DFT results

monoclinic InGa₅Al₄P₆Sb₄ in No. 8
functional: HSE
remark: doubtful: it includes the strain energy of another functional's geometry
energy of mixing from In3Al2P3Sb2 and Ga3Al2P3Sb2 in the R3m structure: -2.403 meV/atom